Calculated properties

rev-vdW-DF2 gives N2H4* → 2 NH2* on Cp-precovered Ru(10-15) (1.8 Cp/nm²) (periodic surface cell of 1.69 square nanometres) a dTS(N–N) of the breaking bond of 1.78 Å, an imaginary frequency of the transition state (magnitude, rigid slab) of 514 cm-1, a transition-state net Bader charge of the adsorbate of -0.09 e and a zero-point vibrational energy correction to the forward reaction barrier of -0.11 eV.